1. gaseous EtCOOH⁺, doublet, cation of: propionic acid: ωB97X-D3(BJ) shortest distance between bonded carbon and hydrogen atoms 1.089 Å, maximum bond length d_max(C–H) 1.099 Å, minimum C-C bond length 1.514 Å, maximum C-C bond length 1.532 Å, shortest distance between bonded carbon and oxygen atoms 1.239 Å, maximum bond length d_max(C–O) 1.284 Å